Computed values

formula & symmetry & functional & bulk modulus [GPa] \\
\hline
monoclinic BiCa$_4$LaO$_{12}$Ta$_2$ & P2$_1$ & r2SCAN & 131 \\
hexagonal C$_4$MoTa$_2$V & P6$_3$/mmc & r2SCAN & 314 \\
tetragonal AlAuSnTe$_4$ & I-4 & r2SCAN & 29 \\
rhombohedral As$_2$CaIn$_2$S$_2$Se$_2$ & R-3m & r2SCAN+rVV10 & 35 \\
LiNbO3-type FeInO$_3$ & R3c & r2SCAN+U & 186 \\
trigonal C$_{12}$HfTa$_{23}$ & P3m1 & r2SCAN & 268 \\
cubic HgSe$_4$Zn$_3$ & P-43m & r2SCAN+rVV10 & 64 \\
tetragonal Fe$_2$MoSi$_5$ & P-4n2 & r2SCAN & 169 \\
orthorhombic LaScTe$_3$ & Pnma & r2SCAN & 48 \\
rhombohedral H$_2$N$_5$TaZr$_5$ & R3m & r2SCAN & 246 \\
hexagonal HfIrSn & P-62m & r2SCAN & 180 \\
orthorhombic Be$_2$O$_4$Ti & Cmmm & r2SCAN & 231 \\